DFT results

As$_{2}$Te$_{2}$Se (P2$_{1}$/c)
functional: r²SCAN+D4
mean atomic volume: 29.5 Å³ per atom

Sr3Nb3Mo4S14F3 (P1)
functional: DFT (r2SCAN)
mean atomic volume: 20.1 Å³ per atom

Li2Mg12ScAlO16 (Pmmm)
functional: r²SCAN+rVV10
mean atomic volume: 9.2 Å³ per atom

TiMn$_{3}$B$_{4}$ (Pm)
functional: DFT (r2SCAN)
mean atomic volume: 9.1 Å³ per atom